Computed values

S–I pair (neutral atoms, isolated), lowest-energy electronic solution found, classical scattering integral over the repulsive part of the pair potential, energy as ECM; scalar-relativistic MP2 (remark: not checked against measurements); momentum-transfer cross section at 100 eV 4.60 Å²; momentum-transfer cross section at 300 eV 2.72 Å²; momentum-transfer cross section at 1000 eV 1.37 Å²